compound & symmetry & method & CBM effective mass [mₑ] \\
\hline
AuBa₄LiC₂O₁₀ & I-42m & GGA-PBEsol & 1.96 \\